## C$_{11}$H$_{10}$N$_2$O$_2$S$_2$ in P-1
r2SCAN+rVV10 results
B/G ratio: 2.66
speed of longitudinal sound waves: 3.54 km s⁻¹
shear sound velocity: 1.77 km s⁻¹
mean sound velocity v$_m$: 1.98 km s⁻¹
θ$_{Debye}$: 274 K
theoretical minimum κ$_L$: 0.85 W/m·K

## Ba$_2$AgZn$_4$Ga$_3$ in P-4m2
r2SCAN results
remark: metallic, and in good metals electrons carry most of the heat
B/G ratio: 1.97
speed of longitudinal sound waves: 3.72 km s⁻¹
shear sound velocity: 2.04 km s⁻¹
mean sound velocity v$_m$: 2.28 km s⁻¹
θ$_{Debye}$: 241 K
theoretical minimum κ$_L$: 0.55 W/m·K

## Hf3RuAl3Ge2 in P-62m
r2SCAN results
remark: metallic, and in good metals electrons carry most of the heat
B/G ratio: 2.03
speed of longitudinal sound waves: 5.03 km s⁻¹
shear sound velocity: 2.74 km s⁻¹
mean sound velocity v$_m$: 3.06 km s⁻¹
θ$_{Debye}$: 355 K
theoretical minimum κ$_L$: 0.89 W/m·K

## Sc3RuPt2Ge3 in Amm2
r2SCAN results
remark: metallic, and in good metals electrons carry most of the heat
B/G ratio: 2.08
speed of longitudinal sound waves: 5.27 km s⁻¹
shear sound velocity: 2.85 km s⁻¹
mean sound velocity v$_m$: 3.18 km s⁻¹
θ$_{Debye}$: 371 K
theoretical minimum κ$_L$: 0.93 W/m·K

## Ba$_2$CaCuGa$_2$F$_{14}$ in C2/c
r2SCAN results
B/G ratio: 2.01
speed of longitudinal sound waves: 4.62 km s⁻¹
shear sound velocity: 2.53 km s⁻¹
mean sound velocity v$_m$: 2.82 km s⁻¹
θ$_{Debye}$: 353 K
theoretical minimum κ$_L$: 0.95 W/m·K

## Cr$_2$Pd$_9$Cu in P4/mmm
r2SCAN results
remark: metallic, and in good metals electrons carry most of the heat
B/G ratio: 3.04
speed of longitudinal sound waves: 4.80 km s⁻¹
shear sound velocity: 2.29 km s⁻¹
mean sound velocity v$_m$: 2.58 km s⁻¹
θ$_{Debye}$: 315 K
theoretical minimum κ$_L$: 0.88 W/m·K

## BaCaCdSb$_2$ in Cmc2$_1$
r2SCAN+rVV10 results
B/G ratio: 1.56
speed of longitudinal sound waves: 3.67 km s⁻¹
shear sound velocity: 2.16 km s⁻¹
mean sound velocity v$_m$: 2.39 km s⁻¹
θ$_{Debye}$: 223 K
theoretical minimum κ$_L$: 0.43 W/m·K

## NbAuZn in P4/nmm
r2SCAN results
remark: metallic, and in good metals electrons carry most of the heat
B/G ratio: 3.64
speed of longitudinal sound waves: 4.14 km s⁻¹
shear sound velocity: 1.85 km s⁻¹
mean sound velocity v$_m$: 2.09 km s⁻¹
θ$_{Debye}$: 245 K
theoretical minimum κ$_L$: 0.68 W/m·K

## YbRhGe in Pnma
r2SCAN results
remark: metallic, and in good metals electrons carry most of the heat
B/G ratio: 2.43
speed of longitudinal sound waves: 4.09 km s⁻¹
shear sound velocity: 2.11 km s⁻¹
mean sound velocity v$_m$: 2.36 km s⁻¹
θ$_{Debye}$: 266 K
theoretical minimum κ$_L$: 0.66 W/m·K

## Mo$_5$Re$_{24}$ in I-43m
r2SCAN results
remark: metallic, and in good metals electrons carry most of the heat
B/G ratio: 3.77
speed of longitudinal sound waves: 5.10 km s⁻¹
shear sound velocity: 2.26 km s⁻¹
mean sound velocity v$_m$: 2.55 km s⁻¹
θ$_{Debye}$: 307 K
theoretical minimum κ$_L$: 0.87 W/m·K

## Sr$_3$Mg$_2$Sn$_4$ in C2/m
r2SCAN results
remark: metallic, and in good metals electrons carry most of the heat
B/G ratio: 1.44
speed of longitudinal sound waves: 3.97 km s⁻¹
shear sound velocity: 2.38 km s⁻¹
mean sound velocity v$_m$: 2.63 km s⁻¹
θ$_{Debye}$: 250 K
theoretical minimum κ$_L$: 0.49 W/m·K

## Nb$_3$TeI$_7$ in P3m1
r2SCAN+rVV10 results
B/G ratio: 1.57
speed of longitudinal sound waves: 2.93 km s⁻¹
shear sound velocity: 1.72 km s⁻¹
mean sound velocity v$_m$: 1.91 km s⁻¹
θ$_{Debye}$: 178 K
theoretical minimum κ$_L$: 0.35 W/m·K

## HgCd$_2$Se$_3$ in Cc
r2SCAN+rVV10 results
B/G ratio: 3.90
speed of longitudinal sound waves: 3.36 km s⁻¹
shear sound velocity: 1.47 km s⁻¹
mean sound velocity v$_m$: 1.66 km s⁻¹
θ$_{Debye}$: 161 K
theoretical minimum κ$_L$: 0.37 W/m·K

## Sr$_2$RuIrSi$_2$ in P-4m2
r2SCAN results
remark: metallic, and in good metals electrons carry most of the heat
B/G ratio: 1.13
speed of longitudinal sound waves: 3.79 km s⁻¹
shear sound velocity: 2.41 km s⁻¹
mean sound velocity v$_m$: 2.65 km s⁻¹
θ$_{Debye}$: 271 K
theoretical minimum κ$_L$: 0.56 W/m·K

## IrZn$_2$ in P4/mmm
r2SCAN results
remark: metallic, and in good metals electrons carry most of the heat
B/G ratio: 2.36
speed of longitudinal sound waves: 4.56 km s⁻¹
shear sound velocity: 2.38 km s⁻¹
mean sound velocity v$_m$: 2.66 km s⁻¹
θ$_{Debye}$: 310 K
theoretical minimum κ$_L$: 0.79 W/m·K

## RbCr(C$_2$O$_4$)$_2$·2H$_2$O in C2/m
r2SCAN+U results
B/G ratio: 1.90
speed of longitudinal sound waves: 3.92 km s⁻¹
shear sound velocity: 2.18 km s⁻¹
mean sound velocity v$_m$: 2.42 km s⁻¹
θ$_{Debye}$: 313 K
theoretical minimum κ$_L$: 0.87 W/m·K

## rutile FeF$_2$
r2SCAN+U results
B/G ratio: 3.15
speed of longitudinal sound waves: 6.02 km s⁻¹
shear sound velocity: 2.84 km s⁻¹
mean sound velocity v$_m$: 3.20 km s⁻¹
θ$_{Debye}$: 413 K
theoretical minimum κ$_L$: 1.2 W/m·K
experiment: Debye temperature 298 K

## layered LiRhO$_2$
r2SCAN results
B/G ratio: 2.35
speed of longitudinal sound waves: 5.81 km s⁻¹
shear sound velocity: 3.03 km s⁻¹
mean sound velocity v$_m$: 3.39 km s⁻¹
θ$_{Debye}$: 478 K
theoretical minimum κ$_L$: 1.5 W/m·K

## C8H6EuNO8 in P-1
r2SCAN+rVV10 results
B/G ratio: 2.21
speed of longitudinal sound waves: 3.77 km s⁻¹
shear sound velocity: 2.00 km s⁻¹
mean sound velocity v$_m$: 2.24 km s⁻¹
θ$_{Debye}$: 303 K
theoretical minimum κ$_L$: 0.89 W/m·K

## La$_3$Ti$_2$O$_4$N$_3$ in I-4m2
r2SCAN results
B/G ratio: 1.92
speed of longitudinal sound waves: 6.98 km s⁻¹
shear sound velocity: 3.87 km s⁻¹
mean sound velocity v$_m$: 4.31 km s⁻¹
θ$_{Debye}$: 542 K
theoretical minimum κ$_L$: 1.5 W/m·K

## Rb$_2$SeOF$_4$ in Cmcm
r2SCAN results
B/G ratio: 2.12
speed of longitudinal sound waves: 3.33 km s⁻¹
shear sound velocity: 1.79 km s⁻¹
mean sound velocity v$_m$: 2.00 km s⁻¹
θ$_{Debye}$: 227 K
theoretical minimum κ$_L$: 0.56 W/m·K

## NiWO$_4$ in C2/m
r2SCAN+U results
B/G ratio: 2.63
speed of longitudinal sound waves: 5.67 km s⁻¹
shear sound velocity: 2.85 km s⁻¹
mean sound velocity v$_m$: 3.20 km s⁻¹
θ$_{Debye}$: 411 K
theoretical minimum κ$_L$: 1.2 W/m·K

## La$_2$Ni$_4$Zn$_5$ in Fmmm
r2SCAN results
remark: metallic, and in good metals electrons carry most of the heat
B/G ratio: 2.68
speed of longitudinal sound waves: 4.40 km s⁻¹
shear sound velocity: 2.19 km s⁻¹
mean sound velocity v$_m$: 2.46 km s⁻¹
θ$_{Debye}$: 286 K
theoretical minimum κ$_L$: 0.75 W/m·K

## Ag$_3$Sn$_2$Ge$_3$P$_6$ in I-43m
r2SCAN results
B/G ratio: 1.91
speed of longitudinal sound waves: 4.67 km s⁻¹
shear sound velocity: 2.59 km s⁻¹
mean sound velocity v$_m$: 2.89 km s⁻¹
θ$_{Debye}$: 312 K
theoretical minimum κ$_L$: 0.72 W/m·K